Computed values

We ran r²SCAN+U+rVV10 on K₂VCl₆ (space group Immm) and found that its cell volume per atom is 24.8 Å³/atom.